{"formula": "orthorhombic ordered Mg0.375Cd0.625Te", "sg": "Amm2, #38", "case": "ordered Amm2 structure with 54% unlike-atom pairs", "xc": "DFT (PBEsol)", "calculated smallest direct gap [eV]": 1.046}
{"formula": "InGaTe2", "sg": "R3m", "xc": "PBE+D3(BJ)", "density [g/cm³]": 5.655, "mean distance to the nearest neighbour [Å]": 2.697, "lattice constant a [Å]": 4.195, "lattice constant c [Å]": 25.41, "mean distance from the Te site to its 3 nearest neighbours [Å]": 2.775}
{"formula": "monoclinic W6C5", "sg": "C2/m, #12", "xc": "DFT (PBEsol)", "density of states within about 0.4 eV of the Fermi level [states/eV per atom]": 0.342}
{"formula": "hexagonal Ge4AlInN2", "sg": "P-6m2, #187", "xc": "r2SCAN meta-GGA", "energy of formation [eV per atom]": 0.3}